Al0.25Ga0.75As0.3125P0.6875/In0.125Al0.875P on AlAs0.125P0.875(001); HSE06 + SOC; CBM of In₀.₁₂₅Al₀.₈₇₅P relative to Al₀.₂₅Ga₀.₇₅As₀.₃₁₂₅P₀.₆₈₇₅: -0.410 eV; VBM of Al₀.₂₅Ga₀.₇₅As₀.₃₁₂₅P₀.₆₈₇₅ relative to In₀.₁₂₅Al₀.₈₇₅P: 0.538 eV; theoretical band gap of Al₀.₂₅Ga₀.₇₅As₀.₃₁₂₅P₀.₆₈₇₅: 2.055 eV; theoretical band gap of In₀.₁₂₅Al₀.₈₇₅P: 2.184 eV
substitutional N at the SiO₂/Si(001) interface, Si site, rough interface model, at a coverage of 1.69 × 10¹⁴ atoms cm⁻²; HSE06 (remark: another sort of site lies lower; a lone dopant may differ; an idealized interface; this method failed its lab check); electron potential energy step due to the dopant, SiO₂ side minus Si side: -0.07 eV
P63/mmc LiO(11-20) on Fd-3m Si(110); r2SCAN+rVV10 with HSE06 band edges; VBM of LiO relative to Si: -3.34 eV; CBM of LiO relative to Si: -0.10 eV
I-42d MgSiAs2(110) on I-42d ZnSnP2(110); r2SCAN+rVV10; ideal work of separation: 1.08 J/m^2; closest atomic contact across the interface: 2.27 Å; interfacial dipole: -0.26 eV